With r2SCAN, we obtain for La3Ga4Al2 in C2/m a 4p-projected electron count per Ga site in the occupied bands of 2.3, an EF-referenced center of mass of the occupied Ga 4p partial DOS of -2.11 eV, a 3p-projected electron count per Al site in the occupied bands of 2.1 and an EF-referenced center of mass of the occupied Al 3p partial DOS of -2.24 eV.